Simulation summary

We ran HSE06 on Mg2V2O7 (P-1) and found that its computed band gap is 4.32 eV.
We ran r2SCAN+rVV10 on Nb₃SI₃Cl₄ (#156) and found that its energy above hull is 34 meV/atom, its cohesive energy is 4.25 eV/atom, its density is 4.81 g/cm³ and its formation energy with spin-orbit coupling is -1.241 eV/atom.
When MgGa₂Cl₆ (#15) is calculated with r2SCAN+rVV10, the nearest neighbours (Ga–Cl) is 2.17 Å and the nearest neighbours (Mg–Cl) is 2.39 Å.
We ran r²SCAN on KLiUS₃ (#63) and found that its quadrupole coupling size (Li) is 0.046 MHz and its highest NQR line (Li) is 0.026 MHz.
When BaTi₅O₁₁ (#14) is calculated with r2SCAN + SOC, the valence spin splitting is 0.00 meV, the valence spin splitting coefficient α is 0.00 eV Å, the conduction spin splitting is 0.00 meV and the conduction spin splitting coefficient α is 0.00 eV Å.
When TiMo₂ (#139) is calculated with r²SCAN, the electrons per atom (filled shells, Ti 3d) is 2.8, the band centre from the Fermi level (filled shells, Ti 3d) is -1.53 eV, the electrons per atom (filled shells, Mo 4d) is 5.3 and the band centre from the Fermi level (filled shells, Mo 4d) is -2.09 eV.
We ran r²SCAN on La₂Rh₂AsPO₂ (#99) and found that its unscreened plasma energy of free electrons is 3.19 eV, its least unscreened plasma energy over polarisations is 0.25 eV, its lowest plasmon is 14.54 eV, its sunlight absorbed by an opaque piece is 62 %, its daylight through a 10 nm film is 38 % and its width of hyperbolic range is 0.44 eV.
We ran r²SCAN on TbRh₃C (#221) and found that its bulk modulus is 214 GPa.